{"compound": "Y2SeS2", "space_group": "No. 62", "method": "G0W0 from r²SCAN (with r²SCAN's spin-orbit coupling added)", "minimum vertical band gap from one-shot GW with spin-orbit coupling [eV]": 1.74, "calculated G0W0+SOC direct–fundamental gap difference [eV]": 0.00}
{"compound": "Cs2Bi2O5", "space_group": "P1", "method": "G0W0 from r²SCAN (with r²SCAN's spin-orbit coupling added)", "minimum vertical band gap from one-shot GW with spin-orbit coupling [eV]": 3.96, "calculated G0W0+SOC direct–fundamental gap difference [eV]": 0.17}
{"compound": "Ba6Y2Al4O15", "space_group": "P2/c", "method": "G0W0 from r²SCAN (with r²SCAN's spin-orbit coupling added)", "minimum vertical band gap from one-shot GW with spin-orbit coupling [eV]": 6.34, "calculated G0W0+SOC direct–fundamental gap difference [eV]": 0.00}
{"compound": "YPO4·2H2O", "space_group": "C2/c", "method": "G0W0 from r²SCAN (with r²SCAN's spin-orbit coupling added)", "minimum vertical band gap from one-shot GW with spin-orbit coupling [eV]": 9.35, "calculated G0W0+SOC direct–fundamental gap difference [eV]": 0.06}
{"compound": "strontium yttrium aluminum oxide (Sr6Y2Al4O15)", "space_group": "No. 13", "method": "G0W0 from r²SCAN (with r²SCAN's spin-orbit coupling added)", "minimum vertical band gap from one-shot GW with spin-orbit coupling [eV]": 6.77, "calculated G0W0+SOC direct–fundamental gap difference [eV]": 0.00}
{"compound": "Cd2Zn2TeS3", "space_group": "C2", "method": "G0W0 from r²SCAN (with r²SCAN's spin-orbit coupling added)", "minimum vertical band gap from one-shot GW with spin-orbit coupling [eV]": 2.30, "calculated G0W0+SOC direct–fundamental gap difference [eV]": 0.00}
{"compound": "Mg4Nb2O9", "space_group": "P-3c1", "method": "G0W0 from r²SCAN (with r²SCAN's spin-orbit coupling added)", "minimum vertical band gap from one-shot GW with spin-orbit coupling [eV]": 6.07, "calculated G0W0+SOC direct–fundamental gap difference [eV]": 0.00}
{"compound": "Sb2AsS2", "space_group": "No. 12", "method": "G0W0 from r²SCAN (with r²SCAN's spin-orbit coupling added)", "minimum vertical band gap from one-shot GW with spin-orbit coupling [eV]": 0.81, "calculated G0W0+SOC direct–fundamental gap difference [eV]": 0.19}
{"compound": "strontium calcium titanium oxide (Sr2CaTi3O9)", "space_group": "No. 123", "method": "G0W0 from r²SCAN (with r²SCAN's spin-orbit coupling added)", "minimum vertical band gap from one-shot GW with spin-orbit coupling [eV]": 4.08, "calculated G0W0+SOC direct–fundamental gap difference [eV]": 0.40}
{"compound": "Ga2SnSiS6", "space_group": "Fdd2", "method": "G0W0 from r²SCAN (with r²SCAN's spin-orbit coupling added)", "minimum vertical band gap from one-shot GW with spin-orbit coupling [eV]": 2.85, "calculated G0W0+SOC direct–fundamental gap difference [eV]": 0.00}
{"compound": "InGeTe3", "space_group": "No. 162", "method": "G0W0 from r²SCAN (with r²SCAN's spin-orbit coupling added)", "minimum vertical band gap from one-shot GW with spin-orbit coupling [eV]": 1.13, "calculated G0W0+SOC direct–fundamental gap difference [eV]": 0.21}
{"compound": "perovskite LaWN3", "method": "G0W0 from r²SCAN (with r²SCAN's spin-orbit coupling added)", "minimum vertical band gap from one-shot GW with spin-orbit coupling [eV]": 1.97, "calculated G0W0+SOC direct–fundamental gap difference [eV]": 0.20}
{"compound": "Y2ScN3", "space_group": "P-3m1", "method": "G0W0 from r²SCAN (with r²SCAN's spin-orbit coupling added)", "minimum vertical band gap from one-shot GW with spin-orbit coupling [eV]": 1.68, "calculated G0W0+SOC direct–fundamental gap difference [eV]": 0.61}
{"compound": "LiNO3", "space_group": "R-3c", "method": "G0W0 from r²SCAN", "minimum vertical band gap from one-shot GW with spin-orbit coupling [eV]": 7.73, "calculated G0W0+SOC direct–fundamental gap difference [eV]": 0.42}
{"compound": "Mg2CdTe3", "space_group": "Cc", "method": "G0W0 from r²SCAN (with r²SCAN's spin-orbit coupling added)", "minimum vertical band gap from one-shot GW with spin-orbit coupling [eV]": 3.02, "calculated G0W0+SOC direct–fundamental gap difference [eV]": 0.00}
{"compound": "C14S4F8", "space_group": "P21/c", "method": "G0W0 from r²SCAN", "minimum vertical band gap from one-shot GW with spin-orbit coupling [eV]": 4.81, "calculated G0W0+SOC direct–fundamental gap difference [eV]": 0.30}